Computed values

- La3SiTe6 (#10): r2SCAN density 5.02 g/cc, E_compound − E_competing phases 87 meV atom⁻¹, E_coh 4.38 eV atom⁻¹
- U5N6S4 (#139): r2SCAN density 10.27 g/cc, E_compound − E_competing phases -3 meV atom⁻¹, E_coh 6.22 eV atom⁻¹, density of states at the Fermi level 0.62 per eV per atom
- LaHf3N4 (#129), no spin: r2SCAN density 10.33 g/cc, E_coh 6.80 eV atom⁻¹, density of states at the Fermi level 0.45 per eV per atom
- CsNaCaSiO4 (#82): r2SCAN density 3.69 g/cc, E_coh 5.12 eV atom⁻¹